LaYAl2O6 (Imm2), at 9 GPa by DFT (PBEsol) -> mean atomic volume 10.1 Å³/atom
orthorhombic VNiSi (No. 62), -1.2% uniaxial strain along [001] by MACE-MPA-0 (machine-learned potential) -> mean atomic volume 12.1 Å³/atom
orthorhombic ordered ScSe0.2S0.8 (No. 71) by hybrid DFT (HSE06) -> mean atomic volume 18.0 Å³/atom
Sc2S3 (Fddd), -1.6% uniaxial strain along [001] by SevenNet-l3i5 (machine-learned potential) -> mean atomic volume 21.3 Å³/atom